bare a-InGaZnO4, C atom (bonded to 3 H and N; one of 2 alike) of intact adsorbed HNMe2, areal coverage of 0.86 per square nanometer; r2SCAN ΔSCF on r2SCAN+rVV10 geometries (remark: its lab check passed, but had no case like this; one small patch, and a learned potential made the glass); C 1s core-level binding energy (CLBE, from the surface's pre-adsorption vacuum level, aligned to one measured peak): 292.03 eV
the gas-phase reaction Sn(OAc)2 → Sn(OAc) + OAc; PBE0-D3(BJ); shortest Sn-O bond to the ligand that leaves, measured in the reactant before dissociation: 2.182 Å; longest Sn-O(leaving ligand) distance in the reactant geometry: 2.318 Å; total Wiberg-Mayer bond order to the leaving ligand: 0.77; Σq_Bader over the atoms of the leaving ligand, reactant state: -0.70 e; unrelaxed electronic dissociation energy: 413 kJ/mol